* Br1 K3 O1 (space group P4/mbm), (101)-oriented surface, 10.6 Å film: SCAN+rVV10 electron affinity 0.90 eV
* C2 N5 Zr7 (space group C2/m), neutral N antisite on the C site (NC), 42-atom cell: DFT-r2SCAN density of states within about 0.4 eV of the Fermi level 0.282 states/eV per atom